Relaxed structures from a DFT study of these cases:
- an N vacancy with added 2 H near the interface of Al2O3 on GaN(0001)
- an N vacancy near the interface of Al2O3 on GaN(0001)

They can include metastable forms and reference structures, such as a clean host or a free molecule. Learned potentials proposed many of the starting structures, and made any amorphous part.

A periodic cell (Al52Ga75H6N74O79, net moment 1 μB), relaxed in r2SCAN:
286
Lattice="11.4785 0 0 -0.4415 11.47 0 -0.3313 -0.3754 23.6772" pbc="T T T"
N 2.539 3.987 0.043
N 7.864 5.496 0.033
N 0.802 10.08 0.038
N 8.737 2.454 0.101
N 10.937 4.774 0.08
N 4.761 6.257 0.15
N 6.545 0.176 0.226
N 0.34 1.678 0.182
N 1.695 7.054 0.226
N 6.973 8.552 0.15
N 3.917 9.375 0.173
N 10.057 7.83 0.294
N 9.161 10.885 0.285
Ga 5.164 1.485 0.672
Ga 2.161 2.189 0.693
Ga 10.475 3 0.75
Ga 7.356 3.737 0.671
Ga 4.31 4.467 0.74
Ga 1.218 5.213 0.723
Ga 2.552 10.626 0.742
Ga 8.305 0.731 0.848
Ga 9.582 5.998 0.792
Ga 6.561 6.748 0.77
Ga 3.502 7.577 0.773
Ga 0.357 8.347 0.831
Ga 5.681 9.832 0.818
Ga 10.973 11.33 0.8
Ga 8.694 9.08 0.89
N 1.208 5.199 2.634
N 5.186 1.449 2.663
N 2.112 2.193 2.664
N 10.496 2.955 2.7
N 7.393 3.733 2.672
N 4.297 4.499 2.709
N 9.615 6.014 2.744
N 6.534 6.79 2.733
N 3.474 7.58 2.705
N 2.545 10.622 2.708
N 10.964 11.358 2.742
N 8.295 0.69 2.773
N 0.389 8.3 2.783
N 8.742 9.084 2.813
N 5.667 9.864 2.753
Ga 3.433 0.939 3.342
Ga 5.633 3.227 3.332
Ga 4.761 6.282 3.349
Ga 1.725 6.965 3.259
Ga 6.514 0.197 3.364
Ga 0.353 1.691 3.352
Ga 8.723 2.485 3.365
Ga 2.532 3.973 3.35
Ga 10.939 4.732 3.356
Ga 7.844 5.502 3.359
Ga 10.082 7.793 3.394
Ga 6.967 8.573 3.404
Ga 3.886 9.371 3.357
Ga 0.807 10.097 3.417
Ga 9.186 10.884 3.401
H 1.672 6.405 4.793
N 6.529 0.224 5.314
N 3.418 0.956 5.302
N 0.336 1.702 5.313
N 8.719 2.477 5.322
N 5.622 3.258 5.295
N 2.506 3.989 5.319
N 10.88 4.713 5.309
N 7.836 5.535 5.313
N 4.716 6.331 5.313
N 10.091 7.812 5.347
N 6.975 8.601 5.349
N 3.932 9.455 5.306
N 0.77 10.133 5.36
N 9.181 10.89 5.351
H 1.902 7.902 5.79
Ga 5.179 1.472 5.947
Ga 4.274 4.524 5.927
Ga 11.383 -0.063 6
Ga 8.29 0.698 5.967
Ga 2.092 2.211 5.976
Ga 10.484 2.951 5.977
Ga 7.394 3.752 5.951
Ga 1.133 5.254 5.992
Ga 9.612 6.027 5.969
Ga 6.524 6.81 5.954
Ga 3.527 7.708 5.988
Ga 8.754 9.099 5.98
Ga 5.678 9.922 5.964
Ga 2.543 10.652 5.976
Ga 0.32 8.369 6.101
N 8.293 0.679 7.921
N 5.172 1.463 7.896
N 2.091 2.207 7.939
N 10.511 2.962 7.942
N 7.409 3.749 7.902
N 4.306 4.523 7.872
N 9.603 6.031 7.922
N 6.537 6.824 7.897
N 3.442 7.589 7.924
N 8.763 9.099 7.931
N 5.636 9.899 7.912
N 2.53 10.639 7.929
N -0.079 -0.079 7.958
N 1.211 5.259 7.985
N 0.323 8.348 8.03
Ga 8.732 2.462 8.547
Ga 5.629 3.246 8.505
Ga 4.77 6.303 8.502
Ga 6.975 8.628 8.522
Ga 6.512 0.22 8.562
Ga 3.421 0.944 8.587
Ga 0.343 1.685 8.637
Ga 2.568 3.982 8.552
Ga 10.893 4.755 8.594
Ga 7.838 5.536 8.56
Ga 1.672 7.067 8.574
Ga 10.045 7.792 8.62
Ga 3.867 9.389 8.559
Ga 0.789 10.119 8.649
Ga 9.192 10.89 8.588
N 5.629 3.265 10.432
N 4.781 6.329 10.422
N 6.485 0.262 10.509
N 3.398 0.936 10.543
N 8.737 2.462 10.485
N 2.602 3.982 10.515
N 7.811 5.542 10.524
N 6.987 8.676 10.454
N 3.854 9.389 10.494
N 9.215 10.896 10.536
N 0.342 1.648 10.635
N 10.868 4.753 10.567
N 1.698 7.04 10.566
N 10.06 7.76 10.566
N 0.803 10.039 10.605
Ga 1.223 5.225 11.003
Ga 7.389 3.729 11.054
Ga 4.376 4.565 11.078
Ga 6.51 6.878 11.077
Ga 3.488 7.597 11.093
Ga 8.768 9.122 11.108
Ga 5.635 9.935 11.068
Ga 8.277 0.681 11.184
Ga 5.144 1.533 11.173
Ga 2.122 2.223 11.211
Ga 10.471 2.937 11.15
Ga 2.54 10.627 11.223
Ga 9.529 6.025 11.29
Ga 0.339 8.248 11.258
Ga -0.515 11.286 11.315
H 8.309 0.624 12.717
O 1.101 5.038 12.837
O 6.586 7.395 12.84
O 4.79 1.948 12.948
O 7.315 3.38 12.879
O 4.774 4.789 12.92
O 3.884 7.518 12.895
O 9.072 8.978 12.937
O 5.344 10.005 12.884
O 1.832 2.461 13.051
O 10.392 3.009 13.088
O 9.028 6.138 13.145
O -0.252 10.724 13.11
O 2.561 10.849 13.105
O 0.225 7.867 13.169
Al 5.603 3.319 13.748
Al 8.143 7.681 13.672
Al 0.507 3.6 13.793
Al 5.3 8.389 13.811
Al 8.724 2.91 13.889
Al 4.028 6.076 13.921
Al 0.838 6.389 13.937
Al 4.174 10.899 13.941
Al 10.572 9.213 14.079
Al 1.134 11.154 14.317
Al 2.84 2.414 14.531
O 8.649 1.337 14.754
O -0.29 5.242 14.827
O 2.427 6.206 14.762
Al 9.339 5.741 14.92
O 6.966 8.627 14.862
O 5.528 0.48 15.015
O 4.117 3.608 14.999
O 4.254 9.426 14.975
O 5.083 6.863 15.068
O 9.649 7.63 15.11
O 0.415 0.797 15.181
O 3.035 0.761 15.232
O 6.648 2.985 15.23
O 8.975 4.022 15.19
O 0.715 9.638 15.239
O 9.444 10.253 15.231
Al 10.143 0.511 15.371
O 1.355 3.162 15.364
Al 7.019 1.181 15.594
O 7.53 5.948 15.66
Al 7.96 9.647 15.952
Al 6.502 7.324 16.132
Al 7.459 4.227 16.292
Al 4.493 0.85 16.503
Al 2.422 6.501 16.509
Al 0.622 1.985 16.638
Al -0.154 5.071 16.629
O 7.247 11.099 16.561
Al 4.343 3.971 16.728
Al 4.073 9.165 16.664
O 10.319 1.455 16.842
O 2.59 8.224 16.849
O 0.746 6.508 16.9
Al 0.979 9.106 16.893
O 9.733 5.828 16.965
Al 9.623 7.615 17.025
O 7.972 8.277 17.091
O 6.143 1.449 17.211
O 3.81 2.378 17.285
O 5.92 4.533 17.369
O 3.227 5.223 17.417
O 5.33 8.062 17.353
O 10.77 8.907 17.439
O -0.004 3.567 17.513
O 3.977 10.759 17.459
O 8.498 3.824 17.778
Al 9.547 2.46 18.034
Al 7.138 0.373 18.081
O 1.497 1.401 18.122
O 1.558 9.861 18.476
Al 9.06 5.365 18.698
O 8.486 1.188 18.765
Al 3.311 2.326 18.979
O 9.701 7.226 19.005
Al 5.075 7.682 19.067
Al 10.271 9.308 19.121
Al 1.531 -0.015 19.207
Al 5.895 4.644 19.199
O 5.904 10.795 19.252
O -0.63 11.024 19.314
Al 0.312 3.463 19.379
O 2.14 3.679 19.354
Al 2.927 5.327 19.37
O 4.649 6.016 19.424
O 3.747 8.815 19.427
O 8.681 10.125 19.354
Al 4.09 10.657 19.357
O 10.557 2.199 19.502
O 10.7 4.956 19.467
O 1.672 6.646 19.458
O 3.391 0.604 19.591
Al 1.943 8.451 19.649
Al 9.859 0.502 19.68
O 4.816 3.272 19.666
O 7.534 5.223 19.701
Al -0.195 6.67 19.817
O 6.504 8.096 19.938
Al 7.113 9.691 19.867
O 0.116 8.507 20.081
O 1.582 -0.279 21.14
O 6.723 2.061 21.337
O 0.536 3.613 21.299
O 3.047 5.137 21.293
O 3.983 10.628 21.317
O 9.323 0.627 21.413
O 3.413 2.279 21.532
O 5.811 4.764 21.52
O 2.044 8.652 21.47
Al 5.243 2.932 21.55
O 8.946 3.848 21.558
Al 7.603 5.133 21.646
O 10.788 6.321 21.556
O 7.242 9.76 21.637
Al 3.168 0.455 21.677
O 8.028 6.921 21.727
O 4.836 7.642 21.739
O 10.028 9.263 21.741
Al 2.24 3.634 21.837
Al 0.479 9.592 21.765
Al 8.338 2.126 21.891
Al 10.596 4.512 21.875
Al 6.638 8.069 21.889
Al 4.485 5.892 21.966
Al 3.673 9.009 21.997
Al 9.635 7.526 22.145
Al 8.766 10.477 22.145
H -0.009 1.275 22.838
H 6.248 -0.221 22.882
H 1.352 6.731 22.884
N 3.098 0.508 23.647
N 5.262 2.865 23.644

A periodic cell (Al52Ga75H6N74O79, charge -2, net moment 1 μB), relaxed in r2SCAN:
286
Lattice="11.4785 0 0 -0.4415 11.47 0 -0.3313 -0.3754 23.6772" pbc="T T T"
N 2.537 3.991 0.046
N 7.868 5.498 0.019
N 0.805 10.075 0.039
N 8.74 2.457 0.095
N 10.94 4.774 0.079
N 4.769 6.259 0.133
N 6.978 8.556 0.139
N 6.55 0.187 0.218
N 0.344 1.677 0.186
N 1.703 7.056 0.217
N 3.927 9.392 0.158
N 10.067 7.832 0.291
N 9.167 10.888 0.283
Ga 5.163 1.491 0.68
Ga 2.161 2.195 0.714
Ga 7.356 3.741 0.676
Ga 1.218 5.219 0.735
Ga 10.478 2.999 0.76
Ga 4.308 4.476 0.75
Ga 9.583 5.999 0.798
Ga 6.565 6.753 0.771
Ga 3.517 7.59 0.757
Ga 5.69 9.842 0.817
Ga 2.554 10.63 0.754
Ga 10.981 11.328 0.816
Ga 8.31 0.735 0.854
Ga 0.368 8.341 0.852
Ga 8.7 9.081 0.893
N 1.191 5.207 2.636
N 5.18 1.457 2.663
N 2.108 2.207 2.677
N 10.493 2.95 2.702
N 7.383 3.734 2.669
N 4.285 4.513 2.71
N 9.607 6.01 2.737
N 6.54 6.798 2.724
N 3.507 7.611 2.664
N 5.683 9.88 2.743
N 2.541 10.627 2.71
N 8.299 0.695 2.772
N 0.404 8.275 2.802
N 8.748 9.087 2.807
N 10.971 11.347 2.75
Ga 5.618 3.237 3.342
Ga 1.773 6.96 3.259
Ga 6.516 0.209 3.372
Ga 3.423 0.945 3.358
Ga 0.351 1.685 3.369
Ga 8.72 2.49 3.376
Ga 2.514 3.997 3.389
Ga 10.931 4.731 3.372
Ga 7.837 5.503 3.365
Ga 4.761 6.3 3.355
Ga 10.077 7.786 3.415
Ga 6.972 8.58 3.411
Ga 3.902 9.389 3.36
Ga 9.188 10.883 3.412
Ga 0.81 10.074 3.455
H 2.198 6.407 4.667
N 6.534 0.248 5.318
N 3.394 0.964 5.314
N 0.329 1.679 5.324
N 8.71 2.481 5.329
N 5.596 3.263 5.301
N 2.454 4.047 5.348
N 10.852 4.699 5.309
N 7.812 5.523 5.314
N 4.747 6.34 5.315
N 10.008 7.805 5.344
N 3.975 9.503 5.299
N 6.967 8.612 5.353
N 0.758 10.05 5.383
N 9.175 10.893 5.357
H 2.044 8.045 5.573
Ga 4.24 4.545 5.928
Ga 8.294 0.706 5.974
Ga 5.16 1.474 5.95
Ga 2.071 2.251 5.978
Ga 10.488 2.949 5.979
Ga 7.372 3.747 5.955
Ga 1.051 5.493 5.995
Ga 9.584 6.015 5.96
Ga 6.526 6.818 5.958
Ga 3.544 7.726 5.952
Ga 8.75 9.101 5.985
Ga 5.693 9.945 5.971
Ga 2.52 10.63 5.967
Ga -0.521 11.355 5.999
Ga 0.37 8.067 6.079
N 8.284 0.678 7.933
N 5.163 1.462 7.904
N 2.083 2.201 7.946
N 10.499 2.954 7.949
N 7.395 3.746 7.913
N 4.295 4.524 7.88
N 9.591 6.022 7.926
N 6.531 6.827 7.907
N 3.431 7.586 7.907
N 8.755 9.098 7.942
N 5.634 9.903 7.925
N 2.525 10.632 7.929
N -0.087 -0.088 7.962
N 1.197 5.243 8.043
N 0.323 8.329 8.035
Ga 8.723 2.462 8.549
Ga 5.613 3.247 8.508
Ga 2.55 3.981 8.548
Ga 4.757 6.307 8.494
Ga 6.971 8.629 8.525
Ga 3.858 9.379 8.548
Ga 6.502 0.224 8.571
Ga 3.409 0.935 8.579
Ga 0.334 1.677 8.627
Ga 10.889 4.748 8.595
Ga 7.831 5.535 8.562
Ga 1.665 7.052 8.581
Ga 10.048 7.788 8.609
Ga 0.779 10.094 8.621
Ga 9.187 10.886 8.587
N 5.619 3.261 10.447
N 4.771 6.329 10.425
N 6.472 0.265 10.528
N 3.391 0.928 10.548
N 8.726 2.458 10.495
N 2.6 3.972 10.526
N 7.801 5.539 10.535
N 6.979 8.675 10.464
N 3.848 9.384 10.496
N 9.206 10.893 10.542
N 0.331 1.641 10.636
N 10.855 4.746 10.584
N 1.696 7.034 10.59
N 10.051 7.754 10.571
N 0.795 10.033 10.6
Ga 1.215 5.216 10.994
Ga 10.464 2.932 11.148
Ga 7.38 3.725 11.055
Ga 4.364 4.567 11.077
Ga 6.5 6.877 11.072
Ga 3.479 7.594 11.096
Ga 8.764 9.117 11.102
Ga 5.624 9.934 11.066
Ga 8.27 0.676 11.186
Ga 5.123 1.535 11.185
Ga 2.11 2.215 11.196
Ga 2.529 10.619 11.212
Ga 9.522 6.02 11.288
Ga 0.333 8.243 11.25
Ga -0.519 11.28 11.303
H 8.3 0.625 12.722
O 1.102 5.02 12.843
O 6.572 7.388 12.846
O 7.306 3.373 12.889
O 4.774 4.798 12.929
O 3.876 7.521 12.906
O 9.06 8.975 12.942
O 5.338 10.001 12.891
O 4.745 1.973 12.974
O 1.826 2.437 13.046
O 10.392 2.996 13.102
O -0.26 10.712 13.11
O 2.556 10.845 13.109
O 9.012 6.136 13.158
O 0.212 7.861 13.184
Al 8.13 7.678 13.665
Al 5.6 3.334 13.752
Al 0.518 3.576 13.784
Al 5.291 8.385 13.809
Al 8.726 2.908 13.886
Al 4.018 6.076 13.926
Al 0.829 6.377 13.928
Al 4.165 10.889 13.945
Al 10.565 9.204 14.069
Al 1.126 11.151 14.301
Al 2.873 2.405 14.496
O 8.642 1.339 14.761
O -0.299 5.248 14.835
O 2.414 6.208 14.769
Al 9.332 5.743 14.923
O 6.96 8.622 14.867
O 5.526 0.475 15.014
O 4.116 3.621 15.008
O 4.248 9.42 14.983
O 5.073 6.859 15.079
O 9.643 7.632 15.12
O 0.412 0.799 15.162
O 3.039 0.764 15.238
O 6.635 2.984 15.243
O 8.965 4.022 15.192
O 0.719 9.648 15.245
O 9.442 10.251 15.23
Al 10.141 0.508 15.358
O 1.371 3.154 15.356
Al 7.013 1.18 15.593
O 7.52 5.943 15.674
Al 7.96 9.641 15.949
Al 6.494 7.321 16.134
Al 7.455 4.223 16.301
Al 4.486 0.849 16.503
Al 2.411 6.494 16.515
Al 0.631 1.975 16.618
Al -0.165 5.062 16.629
O 7.243 11.093 16.557
Al 4.345 3.971 16.735
Al 4.065 9.158 16.67
O 10.324 1.437 16.835
O 0.746 6.478 16.939
O 2.578 8.22 16.854
Al 0.979 9.127 16.896
O 9.725 5.828 16.965
Al 9.622 7.617 17.027
O 7.969 8.278 17.095
O 6.141 1.44 17.213
O 3.816 2.378 17.297
O 5.922 4.527 17.386
O 3.236 5.228 17.42
O 5.326 8.061 17.358
O 10.774 8.908 17.441
O -0.022 3.548 17.498
O 3.976 10.757 17.458
O 8.505 3.818 17.778
Al 9.568 2.46 18.02
Al 7.147 0.37 18.077
O 1.486 1.386 18.102
O 1.561 9.868 18.477
Al 9.064 5.364 18.694
O 8.496 1.191 18.752
Al 3.334 2.335 18.997
O 9.704 7.23 19.001
Al 5.077 7.685 19.073
Al 10.271 9.303 19.127
Al 1.532 -0.009 19.206
Al 5.902 4.648 19.219
O 5.908 10.796 19.248
O 2.142 3.679 19.329
O 8.68 10.127 19.333
O -0.628 11.02 19.319
Al 0.318 3.464 19.372
O 10.714 4.96 19.437
Al 2.931 5.326 19.369
O 4.652 6.019 19.424
O 3.75 8.82 19.417
Al 4.09 10.663 19.356
O 10.566 2.196 19.497
O 1.685 6.648 19.465
O 3.391 0.608 19.578
Al 1.946 8.453 19.649
Al 9.862 0.502 19.675
O 4.823 3.274 19.672
O 7.545 5.229 19.697
Al -0.187 6.668 19.807
O 6.512 8.097 19.93
Al 7.119 9.692 19.863
O 0.123 8.501 20.073
O 1.586 -0.277 21.136
O 6.731 2.07 21.325
O 0.543 3.623 21.286
O 3.056 5.127 21.283
O 3.984 10.636 21.303
O 9.321 0.627 21.403
O 3.406 2.28 21.516
O 8.957 3.85 21.546
O 5.821 4.771 21.497
O 10.787 6.315 21.542
O 2.051 8.662 21.462
Al 5.25 2.934 21.567
O 7.251 9.764 21.628
Al 3.165 0.459 21.69
Al 7.615 5.138 21.655
O 8.038 6.928 21.718
O 4.839 7.648 21.72
O 10.032 9.266 21.724
Al 0.485 9.595 21.776
Al 8.343 2.129 21.893
Al 2.241 3.636 21.852
Al 10.602 4.51 21.889
Al 6.645 8.073 21.891
Al 4.491 5.894 21.958
Al 3.68 9.019 21.995
Al 9.646 7.527 22.148
Al 8.773 10.481 22.149
H -0.001 1.271 22.842
H 6.253 -0.204 22.874
H 1.348 6.731 22.875
N 3.098 0.514 23.646
N 5.26 2.872 23.631

A periodic cell (Al52Ga75H6N74O79, net moment 1 μB), relaxed in r2SCAN:
286
Lattice="11.4785 0 0 -0.4415 11.47 0 -0.3313 -0.3754 23.6772" pbc="T T T"
N 7.874 5.497 0.033
N 0.804 10.083 0.036
N 8.745 2.457 0.104
N 2.538 3.999 0.064
N 10.952 4.781 0.103
N 4.776 6.255 0.127
N 6.981 8.555 0.144
N 6.551 0.184 0.221
N 0.345 1.683 0.187
N 1.702 7.059 0.229
N 3.928 9.39 0.15
N 10.064 7.831 0.295
N 9.164 10.887 0.284
Ga 5.168 1.489 0.671
Ga 2.165 2.195 0.701
Ga 7.362 3.74 0.671
Ga 4.319 4.475 0.74
Ga 3.525 7.586 0.734
Ga 2.557 10.63 0.73
Ga 8.31 0.733 0.848
Ga 10.48 3.004 0.76
Ga 1.226 5.228 0.759
Ga 9.586 6.002 0.802
Ga 6.569 6.75 0.762
Ga 0.362 8.352 0.832
Ga 5.689 9.838 0.807
Ga 10.976 11.333 0.799
Ga 8.7 9.081 0.89
N 3.516 7.595 2.642
N 5.188 1.452 2.661
N 2.113 2.204 2.673
N 10.502 2.963 2.71
N 7.396 3.734 2.673
N 4.302 4.505 2.708
N 1.221 5.238 2.698
N 6.548 6.791 2.723
N 5.678 9.869 2.742
N 2.548 10.628 2.695
N 10.965 11.363 2.741
N 8.298 0.692 2.773
N 9.622 6.017 2.754
N 0.4 8.303 2.787
N 8.751 9.084 2.812
Ga 1.774 7.009 3.235
Ga 3.435 0.94 3.34
Ga 5.636 3.229 3.332
Ga 4.775 6.292 3.346
Ga 3.895 9.374 3.331
Ga 6.515 0.196 3.362
Ga 0.354 1.692 3.358
Ga 8.723 2.485 3.367
Ga 2.544 3.981 3.358
Ga 10.937 4.738 3.379
Ga 7.847 5.503 3.362
Ga 10.088 7.796 3.412
Ga 6.972 8.573 3.399
Ga 0.812 10.103 3.407
Ga 9.187 10.883 3.402
H 2.294 6.987 4.771
N 6.51 0.202 5.311
N 3.41 0.95 5.3
N 0.332 1.692 5.319
N 8.7 2.457 5.323
N 5.614 3.248 5.294
N 2.501 4.007 5.326
N 10.853 4.682 5.328
N 7.834 5.526 5.315
N 4.743 6.326 5.308
N 6.967 8.597 5.343
N 3.899 9.425 5.282
N 0.775 10.115 5.348
N 10.071 7.818 5.36
N 9.175 10.884 5.351
Ga 5.172 1.462 5.946
Ga 4.285 4.534 5.927
H 0.908 6.761 5.912
Ga 3.421 7.669 5.925
Ga 11.378 -0.08 6.001
Ga 8.271 0.678 5.967
Ga 2.089 2.2 5.98
Ga 10.457 2.92 5.986
Ga 7.385 3.745 5.951
Ga 1.097 5.145 6.047
Ga 9.599 6.027 5.972
Ga 6.518 6.807 5.95
Ga 8.742 9.093 5.98
Ga 5.648 9.893 5.953
Ga 2.539 10.635 5.972
Ga 0.344 8.359 6.099
N 8.274 0.662 7.92
N 5.16 1.452 7.894
N 2.08 2.193 7.941
N 10.493 2.94 7.949
N 7.398 3.738 7.903
N 4.293 4.51 7.872
N 9.592 6.019 7.926
N 6.523 6.814 7.896
N 3.396 7.563 7.885
N 8.743 9.09 7.932
N 5.611 9.879 7.903
N 2.516 10.628 7.925
N -0.091 -0.094 7.958
N 1.19 5.219 8.013
N 0.304 8.335 8.037
Ga 5.618 3.235 8.504
Ga 4.748 6.299 8.484
Ga 6.956 8.617 8.518
Ga 3.84 9.36 8.539
Ga 6.491 0.2 8.557
Ga 3.411 0.928 8.587
Ga 0.331 1.669 8.64
Ga 8.712 2.444 8.551
Ga 2.563 3.963 8.566
Ga 10.867 4.734 8.609
Ga 7.823 5.527 8.56
Ga 1.645 7.046 8.577
Ga 10.027 7.785 8.62
Ga 0.777 10.102 8.649
Ga 9.178 10.877 8.588
N 5.617 3.254 10.431
N 4.764 6.32 10.409
N 6.468 0.247 10.504
N 3.386 0.924 10.544
N 8.721 2.447 10.489
N 2.591 3.968 10.523
N 7.796 5.532 10.524
N 6.972 8.666 10.45
N 3.835 9.371 10.481
N 9.202 10.886 10.536
N 0.331 1.635 10.637
N 10.852 4.738 10.577
N 1.681 7.023 10.567
N 10.043 7.748 10.568
N 0.79 10.027 10.606
Ga 1.209 5.21 11.007
Ga 7.376 3.718 11.054
Ga 4.365 4.557 11.075
Ga 6.493 6.869 11.071
Ga 3.471 7.583 11.09
Ga 8.752 9.111 11.107
Ga 5.615 9.92 11.059
Ga 8.259 0.664 11.184
Ga 5.132 1.522 11.172
Ga 2.111 2.208 11.217
Ga 10.456 2.921 11.155
Ga 2.528 10.613 11.22
Ga 9.513 6.015 11.292
Ga 0.323 8.236 11.257
Ga -0.528 11.274 11.314
H 8.28 0.605 12.717
O 1.095 5.029 12.841
O 6.573 7.386 12.836
O 4.783 1.943 12.947
O 7.307 3.375 12.88
O 4.765 4.783 12.916
O 3.87 7.506 12.892
O 9.059 8.969 12.936
O 5.326 9.993 12.877
O 1.823 2.453 13.056
O 10.383 3.001 13.091
O 9.016 6.131 13.147
O -0.264 10.715 13.108
O 2.551 10.845 13.103
O 0.215 7.859 13.17
Al 5.595 3.315 13.746
Al 8.128 7.673 13.669
Al 0.497 3.593 13.795
Al 5.286 8.38 13.807
Al 8.715 2.906 13.892
Al 4.016 6.065 13.922
Al 0.829 6.382 13.938
Al 4.165 10.892 13.938
Al 10.56 9.205 14.077
Al 1.124 11.151 14.31
Al 2.831 2.413 14.537
O 8.641 1.332 14.752
O -0.3 5.238 14.827
O 2.416 6.202 14.766
Al 9.331 5.739 14.922
O 6.956 8.62 14.859
O 5.522 0.473 15.013
O 4.108 3.612 14.998
O 4.243 9.419 14.974
O 5.073 6.856 15.065
O 9.645 7.627 15.109
O 0.405 0.796 15.171
O 3.027 0.76 15.234
O 6.639 2.982 15.231
O 8.97 4.017 15.192
O 0.711 9.639 15.238
O 9.436 10.246 15.227
Al 10.133 0.504 15.368
O 1.345 3.16 15.369
Al 7.012 1.176 15.592
O 7.522 5.943 15.657
Al 7.952 9.64 15.949
Al 6.493 7.317 16.13
Al 7.455 4.222 16.296
Al 4.487 0.846 16.501
Al 2.413 6.494 16.514
Al 0.613 1.973 16.635
Al -0.165 5.057 16.628
O 7.244 11.096 16.559
Al 4.344 3.971 16.728
Al 4.064 9.159 16.663
O 10.313 1.435 16.845
O 0.743 6.48 16.919
O 2.577 8.22 16.852
Al 0.976 9.121 16.894
O 9.725 5.826 16.963
Al 9.62 7.614 17.024
O 7.966 8.272 17.088
O 6.138 1.444 17.209
O 3.809 2.378 17.282
O 5.92 4.532 17.375
O 3.234 5.225 17.42
O 5.321 8.056 17.352
O 10.771 8.905 17.438
O -0.032 3.549 17.512
O 3.971 10.756 17.457
O 8.498 3.821 17.779
Al 9.557 2.462 18.031
Al 7.142 0.375 18.079
O 1.492 1.395 18.113
O 1.558 9.866 18.478
Al 9.062 5.363 18.696
O 8.487 1.192 18.765
Al 3.312 2.331 18.975
O 9.701 7.226 19.003
Al 5.075 7.682 19.069
Al 10.269 9.305 19.12
Al 1.528 -0.011 19.208
Al 5.898 4.641 19.206
O 5.903 10.796 19.247
O 2.134 3.68 19.342
O 8.68 10.126 19.349
O -0.631 11.021 19.318
Al 0.31 3.464 19.383
Al 2.926 5.325 19.368
O 4.65 6.016 19.435
O 3.749 8.819 19.43
Al 4.088 10.664 19.353
O 10.559 2.196 19.508
O 10.706 4.958 19.458
O 1.677 6.648 19.461
O 3.388 0.612 19.589
Al 1.943 8.452 19.647
Al 9.859 0.501 19.679
O 4.815 3.271 19.667
O 7.541 5.22 19.703
Al -0.191 6.669 19.813
O 6.509 8.096 19.931
Al 7.113 9.693 19.862
O 0.117 8.506 20.079
O 1.582 -0.273 21.141
O 6.732 2.068 21.34
O 0.541 3.618 21.306
O 3.048 5.134 21.291
O 3.985 10.64 21.308
O 9.325 0.627 21.413
O 3.411 2.287 21.54
O 5.821 4.762 21.511
O 2.046 8.659 21.465
Al 5.247 2.933 21.553
O 8.961 3.851 21.568
Al 7.614 5.132 21.646
O 10.793 6.319 21.556
O 7.243 9.762 21.632
Al 3.167 0.463 21.675
O 8.034 6.922 21.725
O 4.841 7.647 21.73
O 10.029 9.263 21.739
Al 0.48 9.595 21.762
Al 8.347 2.128 21.893
Al 2.241 3.64 21.855
Al 10.607 4.516 21.896
Al 4.495 5.893 21.944
Al 6.644 8.07 21.885
Al 3.679 9.018 21.978
Al 9.641 7.526 22.145
Al 8.767 10.477 22.144
H -0.005 1.283 22.843
H 6.254 -0.21 22.876
H 1.337 6.714 22.886
N 3.1 0.517 23.646
N 5.268 2.868 23.644
